DFT results

formula & space group & system & functional & remark & result \\
\hline
clean ($\bar{1}$11) surface of monoclinic HfO$_{2}$ & - & ordered monolayer of the alcohol C4H10O (R-OH → RO* + H*, R = butyl, H* on a surface anion), areal density 2.29 nm⁻², 1-molecule supercell & rev-vdW-DF2 & this kind of calculation missed its lab check & molecular layer thickness, taken as the vertical distance from the uncoated surface's top atom to the layer's top atom, H not counted 3.0 Å \\
pseudomorphic Rh on Ta(100) & - & 1 monolayer & r2SCAN+rVV10 & - & workfunction 4.30 eV; shortest interfacial bond length to substrate Ta 2.63 Å; first-layer Bader charge per atom -1.01 e; surface-layer spin moment per atom, magnitude, from Hirshfeld analysis 0.00 μ_B; d-band center (ε$_{d}$) of the topmost layer relative to E$_{F}$ -1.99 eV \\
bare TiN(100) & - & reaction [C4H9S]* + Mo(PhEt)2 → [C4H9S]Mo(PhEt)* + PhEt (Mo(PhEt)2 = bis(ethylbenzene)molybdenum) at a full inhibitor layer of butanethiol (bound by BuSH → C4H9S* + ½ H2; 5.6 per nm²), less one molecule per cell,, 1.78 nm² cell, gas at 10 Pa & transition-state theory on optB88-vdW//r2SCAN+rVV10 & not checked against measurements; a product has no bond to the surface, and might desorb; a structure isn't fully relaxed; from a constrained structure, not a true saddle; its electronic state is in doubt; the reference layer relaxed to a lower form; with estimated vibrations & log10 of the net rate per site in s⁻¹ at 150 °C, ignoring competing reactions -32.7; log10 of the net rate per site in s⁻¹ at 250 °C, ignoring competing reactions -26.8; log10 of the net rate per site in s⁻¹ at 350 °C, ignoring competing reactions -22.7 \\
amorphous InGaZnO4 with 6.9 OH per nm² & - & reaction O-H* + Ru(EtCp)2 → O-Ru(EtCp)* + EtCpH (Ru(EtCp)2 = bis(ethylcyclopentadienyl)ruthenium) at a full inhibitor layer of butanethiol (bound by BuSH + OH* → C4H9S* + H2O; 5.2 per nm²), less one molecule per cell,, 1.16 nm² cell, gas at 10 Pa & transition-state theory on rev-vdW-DF2//r2SCAN+rVV10 & not checked against measurements; a higher saddle may lie on the way; a lower path may exist; a spectator ligand has slipped on or left its metal; one patch of a glass that a learned potential made; the reference layer relaxed to a lower form; the slab has a lower form; with estimated vibrations & log10 of the net rate per site in s⁻¹ at 150 °C, ignoring competing reactions -43.8; log10 of the net rate per site in s⁻¹ at 250 °C, ignoring competing reactions -35.7; log10 of the net rate per site in s⁻¹ at 350 °C, ignoring competing reactions -30.3 \\
MoF6 adsorbed on bare anatase TiO2(101) & - & coverage 0.86 per nm², reacted: split into MoF5 (on O and Ti) and F (on Ti), 1 Mo-F bond opened & r2SCAN+rVV10 & not checked against measurements; other products may be lower & reaction energy for chemisorption from the gas, with reaction at the surface (negative = exothermic) -2.15 eV \\
bond cleavage in C$_{2}$H$_{4}$* yielding CH$_{2}$CH* + H* on ε-TaN(10$\bar{1}$1) terminated by N atoms & - & - & RPBE//rev-vdW-DF2 & - & E$_{a}$ from the adsorbed reactant 0.75 eV; E$_{TS}$ − E(gas-phase reactant) -0.55 eV \\
Pt & Fm$\bar{3}$m, No. 225 & freestanding (111) thin film (t = 2.26 nm), 10 monolayers, 300 K, transport along [10$\bar{1}$] & PBEsol + non-self-consistent spin-orbit coupling & not checked against measurements & G$_{ball}$/W (ΔE$_{F}$ = -0.2 eV) 46.8 G₀/nm; G$_{ball}$/W (ΔE$_{F}$ = -0.1 eV) 49.2 G₀/nm; G$_{ball}$/W (ΔE$_{F}$ = +0.1 eV) 39.5 G₀/nm; G$_{ball}$/W (ΔE$_{F}$ = +0.2 eV) 36.5 G₀/nm \\
O-precovered Ru(0001) (0.25 ML, hcp sites, 2×2) & - & surface Ru atom (bonded to 9 Ru, and to I and Ti of the adsorbate; 1.2 Å below the adsorbate-free surface's top heavy atom) beside reacted TiI4 (split into ITi (on O and Ru) and 3 × I (on Ru)), surface coverage 0.99 nm⁻² & RPBE ΔSCF on r2SCAN+rVV10 geometries & its lab check passed, but had no case like this; other products may be lower & BE(Ru 3d5/2) relative to the Fermi edge with single-line experimental calibration 279.79 eV; Ru 3d5/2 relative binding energy (substrate line set to zero) -0.21 eV \\
α-Al2O3 & R-3c & Sb on Al's site, net spin 1 μB at charge -3 and 0 μB at charge -4, in a metastable form at charge -3 & HISS & one charge is never the lowest (negative U); an unsure charge correction; such values missed their lab check & ΔE$_{rel}$ at q = -3, initial geometry q = -4 1.50 eV; Huang–Rhys factor in charge state -3, starting from the geometry of charge state -4 43; accepting-mode phonon energy ħΩ for charge state -3, along the -3/-4 configuration coordinate 28 meV; ΔE$_{rel}$ at q = -4, initial geometry q = -3 1.57 eV; Huang–Rhys factor in charge state -4, starting from the geometry of charge state -3 44; accepting-mode phonon energy ħΩ for charge state -4, along the -3/-4 configuration coordinate 29 meV \\
SiH$_{3}$(NiPr$_{2}$)/a-SiO$_{2}$ with 4.1 surface Si-CH$_{3}$ groups per nm² & - & non-dissociative adsorption, θ = 0.69 nm⁻² & r2SCAN+rVV10 & one small patch, and a learned potential made the glass & slab deformation energy 0.01 eV; molecular deformation energy on adsorption 0.01 eV; adsorbate-slab interaction energy, excluding deformation energies -0.58 eV; E$_{ads}$,nl (nonlocal dispersion part of the adsorption energy) -0.44 eV \\
zircon (ZrSiO$_{4}$) & - & arsenic replacing silicon, using elemental reference phases for the atomic chemical potentials & HSE06 & not checked against measurements & formation energy (E$_{F}$ = E$_{g}$/2) 5.56 eV; ground-state defect charge for E$_{F}$ − E$_{V}$ = E$_{g}$/2 1 e; formation energy in the +1 charge state with the Fermi level at the valence band maximum 2.33 eV; formation energy in the -1 charge state with the Fermi level at the valence band maximum 11.09 eV \\
CuAl (110) surface & C2/m, No. 12 & outer planes as cut: Al/Al/Al/Cu at depths of 0.0/0.5/0.9/1.4 Å, axes: 12.1 × 4.1 × 6.9 Å & RPBE//rev-vdW-DF2 & not checked against measurements; the surface reconstructs far from this termination & electron work function 4.15 eV \\
amorphous Si3N4 with 4.3 NH2 and 4.3 NH per nm² & - & - & r2SCAN+rVV10 & one small patch, and a learned potential made the glass; the surface is metastable, as it has a lower form; a thin slab's edges, which may be those of its other face & vacuum-aligned VBM energy -4.50 eV \\
hydrogenated amorphous silicon nitride (SiN:H) with 20% H & - & - & HSE06 on r2SCAN+rVV10 cells & the glass is a bond-switching model & calculated band gap including tail states 5.17 eV \\
CH$_{3}$CHO* → CH$_{2}$CHO* + H* on Mo(110) & - & - & optB88-vdW//rev-vdW-DF2 & not checked against measurements & reaction energy at infinite separation of the adsorbed species -0.47 eV \\
SiHI(ads) → SiH(ads) + I(ads) on CoSi(100) with mixed Co/Si termination & - & - & r2SCAN+rVV10//rev-vdW-DF2 & the same calculation in rev-vdW-DF2 missed its lab check; a bond is so stretched that an adsorbate may be little more than its pieces; the slab's lower magnetic state isn't used; the top lies below the separated reactants or products & E$_{a}$ from the adsorbed reactant 0.20 eV \\